We ran PBE+D3(BJ) on In3Ga2P4As in R3m, #160 (remark: doubtful: it includes the strain energy of another functional's geometry) and found that its E_f is -0.22 eV atom⁻¹. We ran rigid-ion Morse (force field) on ZrGeSi2O8 in C2/m, #12 and found that its incompressibility is 292 GPa. We ran DFT (PBEsol) on Cs2S3 in Cmc21, #36 (sheared by +3.6% between the [010] and [001] axes) and found that its theoretical band gap is 1.29 eV. We ran PW91 on PbRuO3 in Pm-3m and found that its magnetic moment per atom is 0.25 Bohr magnetons per atom. We ran rSCAN on ZrVSiGe in Pmm2, #25 (under biaxial strain of +1.2% in the (001) plane) and found that its density of electronic states g(E) within roughly 0.2 eV on either side of the Fermi level is 0.778 states/eV per atom. We ran DFT (r2SCAN) on a nanosheet of BiSbS3 (in-plane uniaxial ε = -1.5%, ⊥ shortest lattice translation) and found that its E(ε) − E(0) is 1.497 meV/atom and its uniaxial stress (tension positive) is -1.123 N/m. We ran DFT-LDA on Al2PAs in P-4m2 and found that its E_f is -0.53 eV atom⁻¹. When MoCo in R-3m, #166 (under biaxial strain of -1.5% in the (0001) plane) is calculated with PET-OMat-S (machine-learned potential), the E(ε) − E(0) is 8.606 meV/atom and the ⟨σ_∥⟩ (tension positive) is -7.328 GPa. We ran DFT (PBE) on FeCo2Pd in P4mm, #99 (under biaxial strain of +1.2% in the (110) plane) and found that its a is 2.632 angstrom, its lattice parameter c is 7.204 angstrom, its crystallographic density D_x is 9.327 g cm⁻³, its nearest-neighbor distance averaged over all atoms is 2.496 angstrom, its d_min(Fe–first shell) is 2.521 angstrom and its longest Fe–neighbour distance in the first coordination sphere is 2.721 angstrom. In the lab, HfO2 (tetragonal, P42/nmc) at ambient pressure shows a density of 10.01 g/cm³ (high-temperature phase). We ran DFT (PBEsol) on HfO2 in P42/nmc, #137 (at a pressure of 12 GPa) and found that its a is 3.503 angstrom, its lattice parameter c is 5.010 angstrom, its crystallographic density D_x is 11.37 g cm⁻³, its nearest-neighbor distance averaged over all atoms is 2.054 angstrom, its d_min(O–first shell) is 2.054 angstrom and its longest O–neighbour distance in the first coordination sphere is 2.054 angstrom. When MnGeS2 in C2/m, #12 (under biaxial strain of -0.5% in the (001) plane) is calculated with DFT (PBE), the a is 6.442 angstrom, the b-axis length is 3.717 angstrom, the lattice parameter c is 6.556 angstrom, the crystallographic density D_x is 4.299 g cm⁻³, the nearest-neighbor distance averaged over all atoms is 2.611 angstrom and the d_min(Ge–first shell) is 2.709 angstrom. We ran DFT (PBEsol) on Al3InN4 in I4/mmm, #139 and found that its Voigt–Reuss–Hill shear modulus is 166.3 GPa, its Young's modulus (Voigt–Reuss–Hill average) is 403.5 GPa, its single-crystal elastic constant C11 is 366.1 GPa, its single-crystal elastic constant C12 is 163.4 GPa and its single-crystal elastic constant C13 is 159.5 GPa.